Calculated properties

At the HSE06 level, SrPb2Bi [P4/mmm, #123] (+0.8% isotropic strain within the (110) plane) (remark: doubtful) shows a density of states within about 0.2 eV of the Fermi level of 0.506 states/eV per atom. According to LDA, NiPtH6 [R-3, #148] has a density of states within about 0.2 eV of the Fermi level of 0.152 states/eV per atom. At the SCAN+rVV10 level, CaMn2Sn2 [I4/mmm, #139] (in the BaMn2Sn2 lattice) shows a density of states within about 0.2 eV of the Fermi level of 0.255 states/eV per atom and a largest spin moment on one atom of 4.087 μB. According to LDA, Mg3SnS4 [P4/mmm, #123] has a density of states within about 0.2 eV of the Fermi level of 0.027 states/eV per atom. At the HSE06 level, VNb2Mn3 [P4/mmm, #123] shows a density of states within about 0.2 eV of the Fermi level of 0.197 states/eV per atom. According to LDA, Pt7Cu [Fm-3m, #225] (remark: doubtful) has a density of states within about 0.2 eV of the Fermi level of 1.297 states/eV per atom. At the mBEEF level, Mg2Y [Fd-3m, #227] shows a density of states within about 0.2 eV of the Fermi level of 0.969 states/eV per atom. At the PBEsol level, NiPdAgIn [Pmmm] shows a density of states within about 0.2 eV of the Fermi level of 0.271 states/eV per atom, a shear modulus (Hill average) of 59.19 GPa, a Young's modulus (Hill average) of 157.1 GPa, a Poisson's ratio (Hill average) of 0.328, a longitudinal speed of sound in a polycrystal of 4.665 km/s and a transverse speed of sound in a polycrystal of 2.363 km/s. According to r2SCAN+rVV10, Y3Ru2Au [P4/mmm, #123] (uniaxial strain ∥ [100]: -1.5%) has a density of states within about 0.2 eV of the Fermi level of 0.482 states/eV per atom, an energy relative to the unstrained cell of 1.757 meV/atom and a uniaxial stress, positive in tension of -2.015 GPa. According to BEEF-vdW, VNb2 [I4/mmm, #139] has a density of states within about 0.2 eV of the Fermi level of 1.646 states/eV per atom and a mean Fermi velocity of 3.747 10⁵ m/s. At the HSE06 level, CaLa2Ir [R3m] shows a density of states within about 0.2 eV of the Fermi level of 0.824 states/eV per atom, a mean Fermi velocity of 3.586 10⁵ m/s, a shear modulus (Hill average) of 10.93 GPa, a Young's modulus (Hill average) of 28.70 GPa, an elastic constant C11 of 55.53 GPa and an elastic constant C12 of 24.36 GPa. According to PBEsol+SOC, TiCo2In [Fm-3m, #225] has a density of states within about 0.2 eV of the Fermi level of 0.468 states/eV per atom, a largest spin moment on one atom of 0.652 μB and a largest orbital moment on one atom, in size of 0.024 μB. According to PBEsol, CuHfAs2 [R-3m, #166] has a density of states within about 0.2 eV of the Fermi level of 0.584 states/eV per atom and a mean Fermi velocity of 5.131 10⁵ m/s. At the HSE06 level, TiV2MoS6 [R3, #146] shows a density of states within about 0.2 eV of the Fermi level of 0.368 states/eV per atom. According to v2-sregTM, TaV2Mo5 [I4/mmm] has a density of states within about 0.2 eV of the Fermi level of 0.536 states/eV per atom. At the LDA level, AgGaSe2 [R-3m] (on the lattice of AgInSe2) shows a density of states within about 0.2 eV of the Fermi level of 0.360 states/eV per atom and a mean Fermi velocity of 4.473 10⁵ m/s.